{"formula": "Y5Au4Ga", "sg": "P4/mmm", "xc": "r2SCAN", "DOS at the Fermi level [per eV per atom]": 0.54}
{"formula": "LaAu2InAl", "sg": "P4/nmm", "xc": "r2SCAN", "DOS at the Fermi level [per eV per atom]": 0.58}